Calculated properties

According to r2SCAN, PtPd2Al [Fmmm] (-2% [100] uniaxial strain) has a mean density of states in a window of roughly ±0.2 eV centred on E_F of 0.565 states/eV per atom, an energy difference ΔE with respect to the unstrained lattice of 1.025 meV/atom and a uniaxial stress σ (positive in tension) of -0.954 GPa. At the PBEsol level, ZrCo2 [Fd-3m] shows a mean density of states in a window of roughly ±0.2 eV centred on E_F of 1.233 states/eV per atom. At the r2SCAN level, BaCuSO [Pmmm] (-0.75% [001] uniaxial strain) shows a mean density of states in a window of roughly ±0.2 eV centred on E_F of 0.352 states/eV per atom and an average electron speed at the Fermi level of 4.797 10⁵ m/s. At the mTASK level, CoSe2 [C2/m] (at 6 GPa) shows a mean density of states in a window of roughly ±0.2 eV centred on E_F of 0.246 states/eV per atom. According to HSE06, Co3Mo2Al [P4/mmm] (at the lattice parameters of Ti3Mo2Al) has a mean density of states in a window of roughly ±0.2 eV centred on E_F of 0.364 states/eV per atom, a spin polarization near the Fermi level of 26.14 % and a largest atomic spin magnetic moment of 2.048 μ_B. According to SG4, TiTa5Ge3 [R3] has a mean density of states in a window of roughly ±0.2 eV centred on E_F of 0.467 states/eV per atom. According to r²SCAN-L, ordered Sn2Se2.5S0.5 [C2/m] has a mean density of states in a window of roughly ±0.2 eV centred on E_F of 0.312 states/eV per atom. According to PBEsol, Co5Ge3 [Cmmm] (+2.4% biaxial strain in the (010) plane, other dimensions held) has a mean density of states in a window of roughly ±0.2 eV centred on E_F of 0.711 states/eV per atom, a spin polarization near the Fermi level of -11.69 %, a largest atomic spin magnetic moment of 0.587 μ_B and an average in-plane stress (σ_xx + σ_yy)/2 (tensile > 0) of 10.99 GPa. At the BEEF-vdW level, Ni7Co [R-3m] (at the lattice parameters of Fe7Co) shows a mean density of states in a window of roughly ±0.2 eV centred on E_F of 1.506 states/eV per atom, a spin polarization near the Fermi level of -75.91 % and a largest atomic spin magnetic moment of 1.946 μ_B. At the LDA level, BaCo2Si [P63/mmc] shows a mean density of states in a window of roughly ±0.2 eV centred on E_F of 1.200 states/eV per atom, a spin polarization near the Fermi level of -47.34 %, a largest atomic spin magnetic moment of 0.595 μ_B, an E_MCA (positive: easy axis, negative: easy plane) of -0.024 meV/atom, a magneto-crystalline anisotropy energy (MAE) per volume (positive values favour an easy axis) of -0.203 MJ/m³ and an orbital contribution to the magnetic moment of the most magnetic element of 0.027 μ_B. At the LDA level, Pt3Ag5 [P4/mmm] (remark: doubtful) shows a mean density of states in a window of roughly ±0.2 eV centred on E_F of 0.690 states/eV per atom. According to TPSS, Ag3In4Sn [P4mm] (on the lattice of Ni3In4Sn) (remark: doubtful) has a mean density of states in a window of roughly ±0.2 eV centred on E_F of 0.323 states/eV per atom. According to PBEsol, Sc4Po3Te [Pm-3m] has a mean density of states in a window of roughly ±0.2 eV centred on E_F of 0.833 states/eV per atom, a modulus of rigidity (Hill average) of 22.38 GPa, a polycrystalline Young's modulus (Hill) of 60.02 GPa, an elastic modulus C11 of 148.8 GPa, an elastic modulus C12 of 20.04 GPa and an elastic modulus C44 of 8.95 GPa. According to vdW-DF2, TiIrCoCu [F-43m] has a mean density of states in a window of roughly ±0.2 eV centred on E_F of 1.131 states/eV per atom, an average electron speed at the Fermi level of 2.153 10⁵ m/s and a largest atomic spin magnetic moment of 0.493 μ_B. According to r2SCAN, VFeCoGa [F-43m] (-1.6% [001] uniaxial strain) (remark: doubtful) has a mean density of states in a window of roughly ±0.2 eV centred on E_F of 0.586 states/eV per atom, an average electron speed at the Fermi level of 1.989 10⁵ m/s, a spin polarization near the Fermi level of 65.77 %, a largest atomic spin magnetic moment of 1.082 μ_B, an energy difference ΔE with respect to the unstrained lattice of 0.845 meV/atom and a uniaxial stress σ (positive in tension) of -1.173 GPa. At the vdW-DF-cx level, gamma-iron disilicide ((111) in-plane biaxial strain of +1.5%, no out-of-plane cell relaxation) shows a mean density of states in a window of roughly ±0.2 eV centred on E_F of 0.900 states/eV per atom, an average electron speed at the Fermi level of 3.940 10⁵ m/s, an energy difference ΔE with respect to the unstrained lattice of 6.048 meV/atom and an average in-plane stress (σ_xx + σ_yy)/2 (tensile > 0) of 4.744 GPa.